{"compound": "monoclinic Ca2ZnSbAs", "space_group": "P21/m", "system": "121Sb Mössbauer spectrum", "method": "r2SCAN+rVV10", "isomer shift (IS) at the Sb site relative to InSb [mm/s]": 1.14, "antimony nuclear quadrupole coupling e²Qq [mm/s]": 2.01, "principal EFG component Vzz at the Sb site [×10²¹ V/m²]": 4.58, "Sb-site field-gradient asymmetry parameter": 0.99}
{"compound": "rhombohedral KTl2SbBr6", "space_group": "R3", "system": "121Sb Mössbauer spectrum", "method": "r2SCAN+rVV10", "isomer shift (IS) at the Sb site relative to InSb [mm/s]": -9.82, "antimony nuclear quadrupole coupling e²Qq [mm/s]": 0.07, "principal EFG component Vzz at the Sb site [×10²¹ V/m²]": -0.17, "Sb-site field-gradient asymmetry parameter": 0.00}
{"compound": "cubic Mg4Rh7Sb6", "space_group": "Im-3m", "system": "121Sb Mössbauer spectrum", "method": "r2SCAN meta-GGA", "isomer shift (IS) at the Sb site relative to InSb [mm/s]": 1.68, "antimony nuclear quadrupole coupling e²Qq [mm/s]": 0.92, "principal EFG component Vzz at the Sb site [×10²¹ V/m²]": -2.10, "Sb-site field-gradient asymmetry parameter": 0.00}
{"compound": "Sc4MgC2Sb", "space_group": "P-6m2", "system": "121Sb Mössbauer spectrum", "method": "r2SCAN meta-GGA", "isomer shift (IS) at the Sb site relative to InSb [mm/s]": -0.71, "antimony nuclear quadrupole coupling e²Qq [mm/s]": 15.26, "principal EFG component Vzz at the Sb site [×10²¹ V/m²]": -34.8, "Sb-site field-gradient asymmetry parameter": 0.00}
{"compound": "trigonal AcCuSbH", "space_group": "P3m1", "system": "121Sb Mössbauer spectrum", "method": "r2SCAN meta-GGA", "isomer shift (IS) at the Sb site relative to InSb [mm/s]": 2.01, "antimony nuclear quadrupole coupling e²Qq [mm/s]": 3.47, "principal EFG component Vzz at the Sb site [×10²¹ V/m²]": -7.91, "Sb-site field-gradient asymmetry parameter": 0.00}
{"compound": "NiIrSbO6", "space_group": "P42nm", "system": "121Sb Mössbauer spectrum", "method": "r2SCAN meta-GGA", "isomer shift (IS) at the Sb site relative to InSb [mm/s]": 6.72, "antimony nuclear quadrupole coupling e²Qq [mm/s]": -3.34, "principal EFG component Vzz at the Sb site [×10²¹ V/m²]": 7.61, "Sb-site field-gradient asymmetry parameter": 0.29}
{"compound": "triclinic CuNi2SbO6", "space_group": "P1", "system": "121Sb Mössbauer spectrum", "method": "r2SCAN meta-GGA", "isomer shift (IS) at the Sb site relative to InSb [mm/s]": 6.85, "antimony nuclear quadrupole coupling e²Qq [mm/s]": 1.54, "principal EFG component Vzz at the Sb site [×10²¹ V/m²]": -3.51, "Sb-site field-gradient asymmetry parameter": 0.65}
{"compound": "Sr3AlSbO7", "space_group": "I4mm", "system": "121Sb Mössbauer spectrum", "method": "r2SCAN meta-GGA", "isomer shift (IS) at the Sb site relative to InSb [mm/s]": 8.83, "antimony nuclear quadrupole coupling e²Qq [mm/s]": 6.27, "principal EFG component Vzz at the Sb site [×10²¹ V/m²]": -14.3, "Sb-site field-gradient asymmetry parameter": 0.00}
{"compound": "Sr2IrSbN", "space_group": "P4/mmm", "system": "121Sb Mössbauer spectrum", "method": "r2SCAN+rVV10", "isomer shift (IS) at the Sb site relative to InSb [mm/s]": -0.07, "antimony nuclear quadrupole coupling e²Qq [mm/s]": -15.20, "principal EFG component Vzz at the Sb site [×10²¹ V/m²]": 34.7, "Sb-site field-gradient asymmetry parameter": 0.00}
{"compound": "monoclinic AuInSb2", "space_group": "P2/m", "system": "121Sb Mössbauer spectrum", "method": "r2SCAN+rVV10", "isomer shift (IS) at the Sb site relative to InSb [mm/s]": -1.62, "antimony nuclear quadrupole coupling e²Qq [mm/s]": -3.12, "principal EFG component Vzz at the Sb site [×10²¹ V/m²]": 7.12, "Sb-site field-gradient asymmetry parameter": 0.89}
{"compound": "rhombohedral La3Pt8Sb", "space_group": "R3m", "system": "121Sb Mössbauer spectrum", "method": "r2SCAN meta-GGA", "isomer shift (IS) at the Sb site relative to InSb [mm/s]": -1.07, "antimony nuclear quadrupole coupling e²Qq [mm/s]": -2.91, "principal EFG component Vzz at the Sb site [×10²¹ V/m²]": 6.64, "Sb-site field-gradient asymmetry parameter": 0.00}
{"compound": "tetragonal Ni5GeSb", "space_group": "P4/mmm", "system": "121Sb Mössbauer spectrum", "method": "r2SCAN meta-GGA", "isomer shift (IS) at the Sb site relative to InSb [mm/s]": 3.43, "antimony nuclear quadrupole coupling e²Qq [mm/s]": 0.71, "principal EFG component Vzz at the Sb site [×10²¹ V/m²]": -1.63, "Sb-site field-gradient asymmetry parameter": 0.00}
{"compound": "orthorhombic AgSbS2 (silver antimony disulfide)", "space_group": "Fdd2", "system": "121Sb Mössbauer spectrum", "method": "r2SCAN meta-GGA", "isomer shift (IS) at the Sb site relative to InSb [mm/s]": -5.97, "antimony nuclear quadrupole coupling e²Qq [mm/s]": 7.63, "principal EFG component Vzz at the Sb site [×10²¹ V/m²]": -17.4, "Sb-site field-gradient asymmetry parameter": 0.69}
{"compound": "orthorhombic NiSbF", "space_group": "Pmmn", "system": "121Sb Mössbauer spectrum", "method": "r2SCAN meta-GGA", "isomer shift (IS) at the Sb site relative to InSb [mm/s]": -0.29, "antimony nuclear quadrupole coupling e²Qq [mm/s]": 12.18, "principal EFG component Vzz at the Sb site [×10²¹ V/m²]": -27.8, "Sb-site field-gradient asymmetry parameter": 0.97}
{"compound": "alpha-antimony sesquioxide", "system": "121Sb Mössbauer spectrum", "method": "r2SCAN+rVV10", "isomer shift (IS) at the Sb site relative to InSb [mm/s]": -3.28, "antimony nuclear quadrupole coupling e²Qq [mm/s]": 16.99, "principal EFG component Vzz at the Sb site [×10²¹ V/m²]": -38.8, "Sb-site field-gradient asymmetry parameter": 0.00}
{"compound": "rhombohedral Ag3ScSb3Se8", "space_group": "R-3m", "system": "121Sb Mössbauer spectrum", "method": "r2SCAN meta-GGA", "isomer shift (IS) at the Sb site relative to InSb [mm/s]": -6.45, "antimony nuclear quadrupole coupling e²Qq [mm/s]": -1.22, "principal EFG component Vzz at the Sb site [×10²¹ V/m²]": 2.79, "Sb-site field-gradient asymmetry parameter": 0.24}
{"compound": "hexagonal HfTiSbAs", "space_group": "P63mc", "system": "121Sb Mössbauer spectrum", "method": "r2SCAN meta-GGA", "isomer shift (IS) at the Sb site relative to InSb [mm/s]": 1.39, "antimony nuclear quadrupole coupling e²Qq [mm/s]": 1.84, "principal EFG component Vzz at the Sb site [×10²¹ V/m²]": -4.19, "Sb-site field-gradient asymmetry parameter": 0.00}
{"compound": "Pd4AuSb", "space_group": "C2/m", "system": "121Sb Mössbauer spectrum", "method": "r2SCAN meta-GGA", "isomer shift (IS) at the Sb site relative to InSb [mm/s]": 0.85, "antimony nuclear quadrupole coupling e²Qq [mm/s]": -4.80, "principal EFG component Vzz at the Sb site [×10²¹ V/m²]": 11.0, "Sb-site field-gradient asymmetry parameter": 0.22}
{"compound": "trigonal BaTaSbO6", "space_group": "P-31c", "system": "121Sb Mössbauer spectrum", "method": "r2SCAN meta-GGA", "isomer shift (IS) at the Sb site relative to InSb [mm/s]": 7.98, "antimony nuclear quadrupole coupling e²Qq [mm/s]": -0.05, "principal EFG component Vzz at the Sb site [×10²¹ V/m²]": 0.113, "Sb-site field-gradient asymmetry parameter": 0.00}
{"compound": "Zn2AlSb(OH)12", "space_group": "P-3", "system": "121Sb Mössbauer spectrum", "method": "r2SCAN+rVV10", "isomer shift (IS) at the Sb site relative to InSb [mm/s]": 8.65, "antimony nuclear quadrupole coupling e²Qq [mm/s]": 0.18, "principal EFG component Vzz at the Sb site [×10²¹ V/m²]": -0.41, "Sb-site field-gradient asymmetry parameter": 0.00}
{"compound": "orthorhombic FeSb(P2O7)2", "space_group": "Pna21", "system": "121Sb Mössbauer spectrum", "method": "r2SCAN meta-GGA", "isomer shift (IS) at the Sb site relative to InSb [mm/s]": 9.78, "antimony nuclear quadrupole coupling e²Qq [mm/s]": -1.47, "principal EFG component Vzz at the Sb site [×10²¹ V/m²]": 3.35, "Sb-site field-gradient asymmetry parameter": 0.30}
{"compound": "tetragonal YCu2Sb2O4S2", "space_group": "I4/mmm", "system": "121Sb Mössbauer spectrum", "method": "r2SCAN+rVV10", "isomer shift (IS) at the Sb site relative to InSb [mm/s]": -5.89, "antimony nuclear quadrupole coupling e²Qq [mm/s]": 8.01, "principal EFG component Vzz at the Sb site [×10²¹ V/m²]": -18.3, "Sb-site field-gradient asymmetry parameter": 0.00}
{"compound": "Cs4CuSb2Cl12", "space_group": "C2/m", "system": "121Sb Mössbauer spectrum", "method": "r2SCAN+rVV10", "isomer shift (IS) at the Sb site relative to InSb [mm/s]": -8.22, "antimony nuclear quadrupole coupling e²Qq [mm/s]": 3.23, "principal EFG component Vzz at the Sb site [×10²¹ V/m²]": -7.36, "Sb-site field-gradient asymmetry parameter": 0.42}
{"compound": "triclinic NbSbF10", "space_group": "P-1", "system": "121Sb Mössbauer spectrum", "method": "r2SCAN+rVV10", "isomer shift (IS) at the Sb site relative to InSb [mm/s]": 9.87, "antimony nuclear quadrupole coupling e²Qq [mm/s]": 4.11, "principal EFG component Vzz at the Sb site [×10²¹ V/m²]": -9.38, "Sb-site field-gradient asymmetry parameter": 0.73}
{"compound": "orthorhombic La4SbSe2S", "space_group": "Imma", "system": "121Sb Mössbauer spectrum", "method": "r2SCAN+rVV10", "isomer shift (IS) at the Sb site relative to InSb [mm/s]": 1.18, "antimony nuclear quadrupole coupling e²Qq [mm/s]": 0.28}
{"compound": "orthorhombic SrCaMgSbAs", "space_group": "Cmc21", "system": "121Sb Mössbauer spectrum", "method": "r2SCAN+rVV10", "isomer shift (IS) at the Sb site relative to InSb [mm/s]": 1.50, "antimony nuclear quadrupole coupling e²Qq [mm/s]": -3.49, "principal EFG component Vzz at the Sb site [×10²¹ V/m²]": 7.97, "Sb-site field-gradient asymmetry parameter": 0.48}